{"compound": "Ti3GeC2", "space_group": "P63/mmc, hexagonal", "method": "HSEsol", "formation enthalpy [eV atom⁻¹]": -1.0}
{"compound": "KAg2SbS3", "space_group": "P-1, triclinic", "method": "RPBE", "formation enthalpy [eV atom⁻¹]": -0.4}
{"compound": "orthorhombic LuFeO3", "method": "GGA-PBEsol", "formation enthalpy [eV atom⁻¹]": -2.4}
{"compound": "BiCdO2Cl", "space_group": "P21/m, monoclinic", "method": "rVV10", "formation enthalpy [eV atom⁻¹]": -1.4}